Calculated properties

Formula & System & Method & Remark & Result \\
\hline
dissociation of adsorbed CH$_{2}$CF$_{2}$ into adsorbed CHCF$_{2}$ and H on Ir(100) & - & rev-vdW-DF2 & this method missed its lab check & barrier height from the adsorbed reactant to the transition state 0.41 eV; energy of the activated complex relative to the reactant in the gas phase -1.25 eV \\
the reaction SiH2Cl2* → SiH2Cl* + Cl* on Si-terminated NbSi2(10-12) precovered with 7.8 CH3 per nm² & 1.53 nm² cell & r²SCAN+rVV10//rev-vdW-DF2 & the same calculation in rev-vdW-DF2 missed its lab check on clean surfaces' barriers; the surface itself rearranges; it may split as it lands; the layer rearranges into a higher form than its reference, and a lower one may exist; may include a further rebuilding of the surface & barrier height from the adsorbed reactant to the transition state 0.97 eV \\
elementary step Co(CH$_{2}$CHCH$_{2}$)(CO)$_{3}$* → Co(CO)$_{3}$* + CH$_{2}$CHCH$_{2}$* on CoSi(100) (Co/Si termination) precovered with 5.1 CH$_{3}$ per nm² & 1.56 nm² cell & r²SCAN+rVV10//rev-vdW-DF2 & the same calculation in rev-vdW-DF2 missed its lab check on clean surfaces' barriers; the barrier may be too high, as the path starts above the reactants' lowest state; the slab's lower magnetic state isn't used & barrier height from the adsorbed reactant to the transition state 2.01 eV; energy of the activated complex relative to the reactant in the gas phase 0.69 eV; ΔΔE_TS (covered − clean, each vs. gas phase) 1.69 eV \\
reaction Ni(iPr-amd)2* → Ni(CH3CH(CH3)NC(CH2)NCH(CH3)CH3)(iPr-amd)* + H* on Ni/Si-terminated NiSi(111) precovered with 2.6 H per nm² & 1.54 nm² cell, iPr-amd: N,N'-diisopropylacetamidinate & rev-vdW-DF2 & this method missed its lab check on clean surfaces' barriers; the layer rearranges into a higher form than its reference, and a lower one may exist; the barrier may be far too high, as the path may not begin at the reactant's lowest pose & barrier height from the adsorbed reactant to the transition state 1.66 eV \\
reaction Ni(iPr-amd)2* → Ni(CH3CH(CH3)NC(CH3)NC(CH3)CH3)(iPr-amd)* + H* on Al/Ni-terminated NiAl(110) precovered with 8.5 H per nm² & 1.64 nm² cell, iPr-amd: N,N'-diisopropylacetamidinate & rev-vdW-DF2 & this method missed its lab check on clean surfaces' barriers; the barrier may be far too high, as the path may not begin at the reactant's lowest pose; the surface itself rearranges & barrier height from the adsorbed reactant to the transition state 0.75 eV \\
reaction Ru(hfac)2(CO)2* → Ru(CF3C(O)CC(CF3)O)(hfac)(CO)2* + H* on Ru(0001) precovered with 5.0 H per nm² & 1.59 nm² cell, hfac: hexafluoroacetylacetonate & rev-vdW-DF2 & this method missed its lab check on clean surfaces' barriers; the search may have missed a lower arrangement of the layer & barrier height from the adsorbed reactant to the transition state 0.87 eV; ΔΔE_TS (covered − clean, each vs. gas phase) -0.06 eV \\
reaction CH4* → CH3* + H* on Al-terminated γ-TiAl(110) precovered with 4.4 Al(CH3) per nm² & 1.37 nm² cell & RPBE//rev-vdW-DF2 & the reactant is unbound in this method, so this means little & barrier height from the adsorbed reactant to the transition state 2.07 eV \\
N$_{2}$H$_{4}$* dissociation to NH$_{2}$NH* + H* on NH/Mo(321) with 12.6 NH species/nm² & 1.11 nm² cell & rev-vdW-DF2 & this method missed its lab check on clean surfaces' barriers & barrier height from the adsorbed reactant to the transition state 0.64 eV; reverse barrier referenced to the products adsorbed separately 1.82 eV; ΔΔE_TS (covered − clean, each vs. gas phase) 0.80 eV \\
CH$_{2}$NCH$_{2}$_ads → CH$_{2}$NCH_ads + H_ads on aluminum-terminated Ni$_{2}$Al$_{3}$(10$\bar{1}$1) & - & rev-vdW-DF2 & this method missed its lab check & barrier height from the adsorbed reactant to the transition state 0.74 eV \\
reaction MoBr* → Mo* + Br* on Mo/Si-terminated tetragonal MoSi2(110) & - & r²SCAN+rVV10//rev-vdW-DF2 & the same calculation in rev-vdW-DF2 missed its lab check; the saddle has no imaginary mode on a rigid slab & barrier height from the adsorbed reactant to the transition state 0.90 eV \\
surface reaction SiH$_{2}$I$_{2}$* → SiHI$_{2}$* + H* on silicon-terminated TaSi$_{2}$(10$\bar{1}$2) precovered with 7.9 CH$_{3}$/nm² & 1.53 nm² cell & optB88-vdW//rev-vdW-DF2 & the same calculation in rev-vdW-DF2 missed its lab check on clean surfaces' barriers; the surface itself rearranges; an adsorbed state may be short-lived; it may split as it lands; the layer has a lower arrangement that the search missed; the saddle is mainly another motion than the bond's breaking & barrier height from the adsorbed reactant to the transition state 0.71 eV \\
elementary step Al(N(CH$_{3}$)$_{3}$)(ads) → Al(ads) + N(CH$_{3}$)$_{3}$(ads) on the mixed Al/Ru-terminated RuAl(110) surface & - & optB88-vdW//rev-vdW-DF2 & the same calculation in rev-vdW-DF2 missed its lab check & barrier height from the adsorbed reactant to the transition state 0.73 eV \\
the reaction AlI* → Al* + I* on Al/Cu-terminated η2-CuAl(001) (axes b < c < a) & - & r²SCAN+rVV10//rev-vdW-DF2 & the same calculation in rev-vdW-DF2 missed its lab check & barrier height from the adsorbed reactant to the transition state 0.25 eV; energy of the activated complex relative to the reactant in the gas phase -2.11 eV \\
reaction SiIN(C(CH$_{3}$)(NCH$_{3}$))(CH$_{3}$)* ⟶ SiN(C(CH$_{3}$)(NCH$_{3}$))(CH$_{3}$)* + I* on a ScSi(010) slab terminated by Sc and Si (cell axes ordered c < a < b) & - & rev-vdW-DF2 & this method missed its lab check & barrier height from the adsorbed reactant to the transition state 0.01 eV \\
reaction Ni(CH2CHCH2)(Cp)* → Ni(CH2CHCH)(Cp)* + H* on Ni-terminated δ-Ni2Si(100) (axes b < a < c) precovered with 7.6 H per nm² & 1.05 nm² cell & optB88-vdW//rev-vdW-DF2 & the same calculation in rev-vdW-DF2 missed its lab check on clean surfaces' barriers; the layer rearranges into a higher form than its reference, and a lower one may exist; an adsorbate's ring lies on the surface, and has nearly left its metal; the barrier may be too high, as the path starts above the reactants' lowest state & barrier height from the adsorbed reactant to the transition state 1.07 eV \\
SiF$_{2}$CH$_{3}$* dissociation into CH$_{3}$* and SiF$_{2}$* on Pt(111) & - & optB88-vdW//rev-vdW-DF2 & the same calculation in rev-vdW-DF2 missed its lab check & barrier height from the adsorbed reactant to the transition state 0.62 eV \\
dissociation of adsorbed Rh(CH$_{3}$C(O)CHC(CH$_{2}$)O)(acetylacetonate)2 into adsorbed Rh(acetylacetonate)2 and adsorbed CH$_{3}$C(O)CHC(CH$_{2}$)O on the (100) surface of rhodium & acac: acetylacetonate & rev-vdW-DF2 & this method missed its lab check; close to its periodic image, so may depend on the cell's size; the barrier may be too low, as DFT didn't follow the whole path & barrier height from the adsorbed reactant to the transition state 1.00 eV \\
SiHF$_{2}$_ads → SiHF_ads + F_ads on silicon-terminated Mo$_{5}$Si$_{3}$(110) & - & optB88-vdW//rev-vdW-DF2 & the same calculation in rev-vdW-DF2 missed its lab check & barrier height from the adsorbed reactant to the transition state 1.08 eV \\
the reaction SiH3Cl* → SiH2Cl* + H* on Si-terminated Mo3Si(110) precovered with 3.7 PF3 per nm² & 1.35 nm² cell & rev-vdW-DF2 & this method missed its lab check on clean surfaces' barriers; the layer rearranges into a higher form than its reference, and a lower one may exist & barrier height from the adsorbed reactant to the transition state 0.25 eV; reverse barrier referenced to the products adsorbed separately 0.36 eV; energy of the activated complex relative to the reactant in the gas phase -0.65 eV; ΔΔE_TS (covered − clean, each vs. gas phase) 0.75 eV \\
the reaction Ti(CH3CH(CH3)O)2* → Ti(CH3CH(CH2)O)(CH3CH(CH3)O)* + H* on Si/Ti-terminated Ti5Si3(0001) & - & optB88-vdW//rev-vdW-DF2 & the same calculation in rev-vdW-DF2 missed its lab check; the program warned about an electronic state & barrier height from the adsorbed reactant to the transition state 0.60 eV \\
reaction Hacac* → acac* + H* on Al/Cu-terminated θ-CuAl2(101) & Hacac: acetylacetone (enol), acac: acetylacetonate & optB88-vdW//rev-vdW-DF2 & the same calculation in rev-vdW-DF2 missed its lab check & barrier height from the adsorbed reactant to the transition state 0.46 eV; energy of the activated complex relative to the reactant in the gas phase -0.96 eV \\
dissociation of adsorbed Hf(NH$_{2}$)F$_{4}$ into adsorbed Hf(NH$_{2}$)F$_{3}$ and F on the Hf/N-terminated HfN(100) surface & - & r²SCAN+rVV10//rev-vdW-DF2 & the same calculation in rev-vdW-DF2 missed its lab check & barrier height from the adsorbed reactant to the transition state 1.45 eV \\
reaction AlH3(N(CH3)3)* → AlH3* + N(CH3)3* on Al-terminated Al3Ti(110) precovered with 6.4 I per nm² & 1.4 nm² cell & optB88-vdW//rev-vdW-DF2 & the same calculation in rev-vdW-DF2 missed its lab check on clean surfaces' barriers; an adsorbed state may be short-lived; the layer has a lower arrangement that the search missed; only an estimate, as no saddle converged & barrier height from the adsorbed reactant to the transition state 0.94 eV \\
reaction Sc(Me-amd)3* → Sc(CH3NC(CH3)NCH2)(Me-amd)2* + H* on Al/Sc-terminated Al3Sc(111) precovered with 3.4 C2H5 per nm² & 2.03 nm² cell, Me-amd: N,N'-dimethylacetamidinate & optB88-vdW//rev-vdW-DF2 & the same calculation in rev-vdW-DF2 missed its lab check on clean surfaces' barriers & barrier height from the adsorbed reactant to the transition state 1.07 eV; energy of the activated complex relative to the reactant in the gas phase -0.78 eV; ΔΔE_TS (covered − clean, each vs. gas phase) 1.03 eV \\